First-principles data

tetragonal Rb$_{2}$AuTl in I4/mmm, No. 139 was studied in r2SCAN, from the optical spectrum, where its free-carrier plasma frequency ω$_{p}$ equals 2.55 eV.
Li4RbSb4 in Immm was studied in r2SCAN+rVV10, from the optical spectrum, where its free-carrier plasma frequency ω$_{p}$ equals 5.23 eV.
Within r2SCAN, from the optical spectrum, cubic LiNiAl$_{2}$ in Fm$\bar{3}$m, No. 225 is found to have a free-carrier plasma frequency ω$_{p}$ of 6.93 eV.
monoclinic Ca$_{3}$MgPt$_{2}$ in P2$_{1}$/m, No. 11 was studied in r2SCAN+rVV10, from the optical spectrum, where its free-carrier plasma frequency ω$_{p}$ equals 3.19 eV.